DFT results

According to SevenNet-l3i5 (machine-learned potential), ilmenite-type manganese metastannate in R-3, no. 148 (remark: not the ground state) has a frequency of the lowest Γ-point optical mode (negative values denote imaginary frequencies) of 118.7 cm-1.